DFT results

TiN(100) (clean surface), reaction MoCl5 → MoCl4* + Cl* at a full inhibitor layer of pivalic acid (bound by tBuCOOH → C5H9O2* + ½ H2; 3.9 per nm²), 1.78 nm² surface unit cell by optB88-vdW//r2SCAN+rVV10 (remark: not checked against measurements; an unconfirmed saddle; the reference layer relaxed to a lower form) => transition-state energy (relative to the separated reactants) 0.26 eV, shift of the transition-state energy by the inhibitor (inhibited less uninhibited surface, each at its best site) 5.33 eV
a-Si3N4 with 4.3 NH2/nm² and 4.3 NH/nm², reaction [C7H5O2]* + Ru(tmm)(CO)3 → [C7H5O2]Ru(tmm)(CO)2* + CO (Ru(tmm)(CO)3 = tricarbonyl(trimethylenemethane)ruthenium) at a full inhibitor layer of benzoic acid (bound by PhCOOH + NH2* → C7H5O2* + NH3; 4.3 per nm²), 1.16 nm² surface unit cell by optB88-vdW//r2SCAN+rVV10 (remark: not checked against measurements; from a constrained structure, not a true saddle; its edge-sharing tetrahedra may be unusually reactive; one patch of a glass that a learned potential made; the slab has a lower form) => transition-state energy (relative to the separated reactants) 4.84 eV, activation barrier (from the adsorbed state) 5.52 eV
fluorine-passivated β-Ga2O3(010) with 11.6 fluorine atoms per nm², ligand transfer F* + Al(CH3)3 → CH3* + AlF(CH3)2, which hands CH3 to a top Ga atom (originally bonded to 3 F and 2 O), surface unit cell of 1.37 nm² by ωB97M-V//r2SCAN+rVV10 (remark: r2SCAN+rVV10 missed its lab check on barriers; the saddle may be that of another motion; the surface is metastable, as it has a lower form) => transition-state energy (relative to the separated reactants) -2.14 eV, reverse barrier (from the adsorbed products) 0.71 eV, overall barrier (largest rise from any state to a later one, desorption included) 1.73 eV
bare ruthenium(0001), reaction HfCpCl3 → Hf(C5H5)Cl2* + Cl* (HfCpCl3 = trichloro(cyclopentadienyl)hafnium) at a full inhibitor layer of aniline (bound by aniline → C6H6N* + ½ H2; 1.9 per nm²), 1.57 nm² surface unit cell by optB88-vdW//r2SCAN+rVV10 (remark: not checked against measurements; an unconfirmed saddle; the inhibitors move aside, over an unknown barrier) => transition-state energy (relative to the separated reactants) -0.81 eV, activation barrier (from the adsorbed state) 1.36 eV, shift of the transition-state energy by the inhibitor (inhibited less uninhibited surface, each at its best site) 1.48 eV
OH-terminated amorphous SiO2 (4.1 OH nm⁻²), reaction O-H* + HfCp2Cl2 → O-Hf(C5H5)2Cl* + HCl (HfCp2Cl2 = dichlorobis(cyclopentadienyl)hafnium) at a full inhibitor layer of (dimethylamino)trimethylsilane (bound by SiMe3(NMe2) + H* → SiC3H9* + C2H7N; 2.8 per nm²), 1.45 nm² surface unit cell by r2SCAN+rVV10 (remark: not checked against measurements; a higher saddle may lie on the way; one patch of a glass that a learned potential made; the slab has a lower form) => transition-state energy (relative to the separated reactants) 2.55 eV, activation barrier (from the adsorbed state) 3.18 eV, shift of the transition-state energy by the inhibitor (inhibited less uninhibited surface, each at its best site) 3.00 eV
bare tungsten(110), reaction [C2H3O2]* + MoO2Cl2 → Cl* + [C2H3O2]MoO2Cl* at a full inhibitor layer of acetic acid (bound by AcOH → C2H3O2* + ½ H2; 7.4 per nm²), 1.48 nm² surface unit cell by r2SCAN+rVV10 (remark: not checked against measurements; an unconfirmed saddle) => transition-state energy (relative to the separated reactants) 1.16 eV
bare molybdenum(110), reaction Mo(NtBu)2(NMe2)2 → Mo(NtBu)2(NMe2)* + NMe2* (Mo(NtBu)2(NMe2)2 = bis(tert-butylimido)bis(dimethylamido)molybdenum) at a full inhibitor layer of butanal (bound by butanal → C4H7O* + ½ H2; 5.9 per nm²), less one molecule per cell,, 1.54 nm² surface unit cell by optB88-vdW//r2SCAN+rVV10 (remark: not checked against measurements; a structure isn't fully relaxed; from a constrained structure, not a true saddle) => transition-state energy (relative to the separated reactants) 4.14 eV, activation barrier (from the adsorbed state) 5.15 eV, shift of the transition-state energy by the inhibitor (inhibited less uninhibited surface, each at its best site) 8.16 eV
a-Si2N2O with NH2, OH and NH surface densities of 1.7, 3.4 and 3.4 nm⁻², reaction O-H* + MoCl5 → O-MoCl4* + HCl at a full inhibitor layer of (dimethylamino)trimethylsilane (bound by SiMe3(NMe2) + H* → SiC3H9* + C2H7N; 2.5 per nm²), less one molecule per cell,, 1.18 nm² surface unit cell by optB88-vdW//r2SCAN+rVV10 (remark: not checked against measurements; an unconfirmed saddle; its edge-sharing tetrahedra may be unusually reactive; one patch of a glass that a learned potential made; the slab has a lower form) => transition-state energy (relative to the separated reactants) -0.31 eV, activation barrier (from the adsorbed state) 0.59 eV, shift of the transition-state energy by the inhibitor (inhibited less uninhibited surface, each at its best site) 0.64 eV
OH-terminated amorphous HfO2 (6.7 OH nm⁻²), reaction [C5H7O2]* + Ru(tmm)(CO)3 → [C5H7O2]Ru(tmm)(CO)2* + CO (Ru(tmm)(CO)3 = tricarbonyl(trimethylenemethane)ruthenium) at a full inhibitor layer of acetylacetone (enol) (bound by Hacac + OH* → C5H7O2* + H2O; 3.3 per nm²), less one molecule per cell,, 1.19 nm² surface unit cell by HSE06-D3(BJ)//r2SCAN+rVV10 (remark: not checked against measurements; an unconfirmed saddle; one patch of a glass that a learned potential made) => transition-state energy (relative to the separated reactants) 1.69 eV, activation barrier (from the adsorbed state) 2.25 eV
bare copper(111), reaction [C4H9S]* + HfCp2Cl2 → Cl* + [C4H9S]Hf(C5H5)2Cl (HfCp2Cl2 = dichlorobis(cyclopentadienyl)hafnium) at a full inhibitor layer of butanethiol (bound by BuSH → C4H9S* + ½ H2; 6.1 per nm²), 1.48 nm² surface unit cell by optB88-vdW//r2SCAN+rVV10 (remark: not checked against measurements; a structure isn't fully relaxed; an inhibitor lifts off the surface, over an unknown barrier; from a constrained structure, not a true saddle; its electronic state is in doubt) => transition-state energy (relative to the separated reactants) 2.05 eV, activation barrier (from the adsorbed state) 2.70 eV
Cu2O(100) with a bridging OH density of 5.6 nm⁻², as a model of the native oxide on Cu, reaction O-H* + MoCl5 → O-MoCl4* + HCl at a full inhibitor layer of butylphosphonic acid (bound by BuPO3H2 + OH* → PC4H10O3* + H2O; 5.6 per nm²), less one molecule per cell,, 1.43 nm² surface unit cell by optB88-vdW//r2SCAN+rVV10 (remark: not checked against measurements; a higher saddle may lie on the way; a surface atom is drawn up, over an unknown barrier; an unconfirmed saddle; the reference layer relaxed to a lower form) => transition-state energy (relative to the separated reactants) 0.05 eV, shift of the transition-state energy by the inhibitor (inhibited less uninhibited surface, each at its best site) 1.77 eV
phosphosilicate glass (P/Si molar ratio 0.125, simulated as Si32P4O74), reaction P-O + HCl → P-Cl + H-O of one molecule with one P-O bond, on average for 3 bonds taken as representative by rev-vdW-DF2 on r2SCAN+rVV10 geometries (remark: barely checked against measurements; the glass is a bond-switching model; probably about 0.2 eV too low, to judge by coupled cluster on molecules; at some sites a higher saddle may lie on the way) => transition-state energy (relative to the free gas and the empty glass) 2.04 eV, activation barrier (from the molecule's lowest state beside the bond) 2.46 eV
OH-terminated amorphous TiO2 (4.1 OH nm⁻²), reaction O-H* + Ti(NMe2)4 → O-Ti(NMe2)3* + HNMe2 (Ti(NMe2)4 = tetrakis(dimethylamido)titanium) at a full inhibitor layer of aniline (bound by aniline + OH* → C6H6N* + H2O; 2.7 per nm²), less one molecule per cell,, 1.46 nm² surface unit cell by HSE06-D3(BJ)//r2SCAN+rVV10 (remark: not checked against measurements; one patch of a glass that a learned potential made) => transition-state energy (relative to the separated reactants) -0.87 eV, activation barrier (from the adsorbed state) 0.68 eV, reaction energy (from the separated reactants to the adsorbed products) -2.67 eV, reaction energy (from the separated reactants to the separated products) -2.35 eV
hydroxylated monoclinic ZrO2(-111), with 4.5 bridging OH per nm², reaction O-H* + Hf(MeCp)2Me(OMe) → O-Hf(MeCp)2Me* + MeOH (Hf(MeCp)2Me(OMe) = methoxo(methyl)bis(methylcyclopentadienyl)hafnium), 1.33 nm² cell by ωB97M-V//r2SCAN+rVV10 (remark: r2SCAN+rVV10 missed its lab check on barriers; a lower path may exist) => transition-state energy (relative to the separated reactants) -1.01 eV
SiO2 (amorphous, Si:OH = 6:1, model formula Si36O75H6), reaction Si-OH + HF → Si-F + H2O of one molecule with one Si-OH bond, lowest value found among bonds of this type by PBE0-D3(BJ) on r2SCAN+rVV10 geometries (remark: barely checked against measurements; the glass is a bond-switching model; probably about 0.2 eV too low, to judge by coupled cluster on molecules) => transition-state energy (relative to the free gas and the empty glass) 0.47 eV
bare Si(001)-2×1 surface with one P atom occupying the closest equivalent top-layer position that has no bond to the site, reaction PH3(g) → PH2* + H* (dissociative adsorption) at the two atoms of one dimer (bare Si and bare Si), surface cell area 2.36 nm² by rev-vdW-DF2//r2SCAN+rVV10 (remark: r2SCAN+rVV10 missed its lab check on barriers) => transition-state energy (relative to the separated reactants) -0.42 eV, reverse barrier 1.77 eV
hydrogenated amorphous silicon carbonitride (SiCN:H) with 39% H (modelled as Si36N22C28H54), reaction Si-C + HF → Si-F + H-C of one molecule with one Si-C bond, at one 1.87 Å bond picked for a low transition state, with the attacked Si bonded to 4 C, and the leaving C to 1 H and 3 Si at angles of 85°, 104° and 123° to the bond by PBE0-D3(BJ) on r2SCAN+rVV10 geometries (remark: barely checked against measurements; the glass is a bond-switching model; probably about 0.2 eV too low, to judge by coupled cluster on molecules) => transition-state energy (relative to the free gas and the empty glass) 0.70 eV, activation barrier (from the molecule's lowest state beside the bond) 1.20 eV
hydrogenated amorphous carbon (a-C:H) with 36% H (modelled as C96H54), reaction C=C + HF → C(F)-CH of one molecule with one C=C bond, at one 1.34 Å bond picked for a low transition state, with the attacked C bonded to 3 C, and the double bond's other C to 1 H and 2 C at angles of 116° and 128° to the bond by rev-vdW-DF2 on r2SCAN+rVV10 geometries (remark: barely checked against measurements; the glass is a bond-switching model; probably about 0.2 eV too low, to judge by coupled cluster on molecules) => transition-state energy (relative to the free gas and the empty glass) 0.55 eV, activation barrier (from the molecule's lowest state beside the bond) 0.87 eV
OH-terminated amorphous Al2O3 (7.2 OH nm⁻²), reaction [C6H6N]* + MoCp2H2 → H* + [C6H6N]MoH(C5H5)2 (MoCp2H2 = bis(cyclopentadienyl)dihydridomolybdenum) at a full inhibitor layer of aniline (bound by aniline + OH* → C6H6N* + H2O; 4.5 per nm²), less one molecule per cell,, 1.11 nm² surface unit cell by optB88-vdW//r2SCAN+rVV10 (remark: not checked against measurements; from a constrained structure, not a true saddle; one patch of a glass that a learned potential made; the slab has a lower form) => transition-state energy (relative to the separated reactants) 2.07 eV, activation barrier (from the adsorbed state) 2.90 eV
bare cobalt(0001), reaction C6H6N* + H2O → aniline + OH* at a full inhibitor layer of aniline (bound by aniline → C6H6N* + ½ H2; 2.0 per nm²), 1.47 nm² surface unit cell by RPBE//r2SCAN+rVV10 (remark: r2SCAN+rVV10 missed its lab check on layers' densities and losses; an unconfirmed saddle; the reference surface isn't in its lowest form; the saddle covers only part of the step; the top comes before the co-reactant splits) => transition-state energy (relative to the separated reactants) -0.01 eV
amorphous Ta2O5 with 4.7 OH per nm², reaction [C6H5N]H* + Hf(NMe2)4 → [C6H5N]Hf(NMe2)3* + HNMe2 (Hf(NMe2)4 = tetrakis(dimethylamido)hafnium) at a full inhibitor layer of aniline (bound by aniline + OH* → C6H6N* + H2O; 3.9 per nm²), less one molecule per cell,, 1.27 nm² cell by HSE06-D3(BJ)//r2SCAN+rVV10 (remark: not checked against measurements; from a constrained structure, not a true saddle; one patch of a glass that a learned potential made; the slab has a lower form; the true top may be higher) => transition-state energy (relative to the separated reactants) -0.26 eV, activation barrier (from the adsorbed state) 0.56 eV
hydrogenated amorphous silicon, with 10% H (modelled as H12Si108), reaction Si-H + H2 → Si-H + H2 of one molecule with one Si-H bond, at one 1.49 Å bond picked as typical, with the attacked Si bonded to 1 H and 3 Si, and the leaving H to 1 Si by r2SCAN+rVV10 (remark: barely checked against measurements; a learned potential made the glass; other bonds change too; some cells of the glass have a lower form; probably about 0.2 eV too low, to judge by coupled cluster on molecules) => transition-state energy (relative to the free gas and the empty glass) 2.50 eV
amorphous SiO_x (x = 1.75) in a supercell of composition Si40O70, reaction Si-O + NH3 → Si-NH2 + H-O of one molecule with one Si-O bond, a 1.63 Å bond chosen as representative, in a 147° Si–O–Si bridge, with 3 O and 1 Si on the attacked Si and 2 Si on the leaving O by r2SCAN on r2SCAN+rVV10 geometries (remark: barely checked against measurements; the glass is a bond-switching model; probably about 0.2 eV too low, to judge by coupled cluster on molecules; the attacked bond doesn't fully break) => transition-state energy (relative to the free gas and the empty glass) 2.18 eV